PET-OMAD-S (machine-learned potential) predicts that HfSi (hafnium monosilicide) (#225) (remark: without LO-TO splitting) has a top optical phonon of 346 cm-1.

MACE-MPA-0 (machine-learned potential) gives tetragonal diplatinum silicide (sheared by +5.4% between the [110] and [001] axes) (remark: doubtful; without LO-TO splitting) a top optical phonon of 332 cm-1.

DFT (r2SCAN) predicts that Zr2TiPt (#123) (remark: without LO-TO splitting) has a top optical phonon of 242 cm-1.

DFT (LDA) gives Sn3TeSe5 (R3) (+1.5% biaxial strain in the (0001) plane, other dimensions held) (remark: without LO-TO splitting) a top optical phonon of 228 cm-1.